## Mg₃Cd₂BeS₃Te₃ in Cm
HSE06 results
remark: doubtful: it includes the strain energy of another functional's geometry
energy of mixing from Cd5BeS3Te3 and Mg5BeS3Te3 in the Cm structure: 25.96 meV/atom